First-principles data

GeSi$_{2}$Sn$_{3}$ [Imm2], -1% biaxial strain in the (001) plane
functional: HSE06
atomic volume: 27.1 Å³/atom